Computed values

With LAK on r2SCAN geometries, we obtain for an In atom (neighbours O at 2.16, 2.18, 2.23 and 2.24 Å; H at 1.85 Å; nearest metal Ga at 3.16 Å; 1.85 Å from the defect) at interstitial H (charge -1; as H on metal; nearest metals In at 1.8 Å, In at 1.9 Å, Ga at 3.1 Å, Ga at 3.2 Å and Zn at 3.4 Å) in non-crystalline InGaZnO4 (remark: such values missed their lab check, which had only other elements; a learned potential made the glass; usually not the lowest form at this charge; includes a lasting rearrangement of the glass) a C_Q(¹¹⁵In) of -158 MHz and a ηQ of 0.26.
With HSE06 on r2SCAN geometries, we obtain for an In atom (bonded to 5 O; 3.97 Å from the defect) at an O vacancy holding one H (charge +1; as H on metal; the missing O was bonded to 3 In; nearest metals In at 2.1 Å, In at 2.3 Å, In at 3.1 Å, In at 3.7 Å and In at 3.9 Å) in non-crystalline In2O3 (remark: such values missed their lab check, which had only other elements; a learned potential made the glass; includes a lasting rearrangement of the glass) a C_Q(¹¹⁵In) of 302 MHz.